- HfTiSnS6 in P3m1, neutral Sn-on-Ti antisite, 36-atom cell: HSE06+D3(BJ) computed widest gap near the Fermi level 0.502 eV, computed gap between filled and empty levels 0.502 eV
- Cs2PdI2Cl4 in I4/mmm, K atom occupying a Cs lattice site, 1 of 8 replaced: hybrid DFT (HSE06) computed widest gap near the Fermi level 1.697 eV, computed gap between filled and empty levels 1.697 eV
- ordered Sn0.5GeSi1.5N4 in Imm2, neutral Si vacancy (4-fold site), supercell of 28 atoms: DFT-PBEsol (remark: doubtful: the cell, or its vacuum, may be too small for this result) computed widest gap near the Fermi level 1.958 eV, computed gap between filled and empty levels 0.000 eV
- Ga3AlB11P15 in P1: hybrid DFT (HSE06) computed widest gap near the Fermi level 1.104 eV, computed gap between filled and empty levels 1.104 eV